clean rutile SnO2 (110) surface, ordered monolayer of the sulfonic acid C8H18O3S (R-SO3H → RSO3* + H*, R = octyl, H* on a surface anion), packing density 2.33 molecules/nm², 1 per supercell by BEEF-vdW on rev-vdW-DF2 geometries (remark: not checked against measurements; sensitive to the slab's thickness) -> energy change per molecule on reaction of the gas with the uncoated surface (negative if energy is released) -3.08 eV